Simulation summary

* monoclinic hafnium oxide, H interstitial paired with a native O interstitial, total magnetic moment 1 μB for q = -2 and 0 μB for q = -3, metastable configuration at q = -3: HISS (remark: one charge is never the lowest (negative U); the pair isn't bound at some charges; the host also self-traps holes; such values missed their lab check) Eem for hole capture at q = -3 (vertical, if radiative) 1.26 eV